Computed values

1. SiAsCl2 (space group C2/m): r²SCAN+D4 binding energy of chains 134 meV/Å
2. Hf2SeBr5 (space group Amm2): rev-vdW-DF2 binding energy of chains 134 meV/Å
3. Bi(NH2)S (space group Immm): optB86b-vdW binding energy of chains 431 meV/Å
4. demicheleite-(Br) (BiSBr) (space group Pnma): r²SCAN+rVV10 binding energy of chains 327 meV/Å
5. ScI3 (space group P63/mmc): r²SCAN+rVV10 binding energy of chains 94 meV/Å
6. paraelectric SbSI (space group Pnma): r²SCAN+rVV10 binding energy of chains 276 meV/Å
7. AsOBr (space group C2): r²SCAN+D4 binding energy of chains 144 meV/Å, binding energy of chains without the dispersion term 71 meV/Å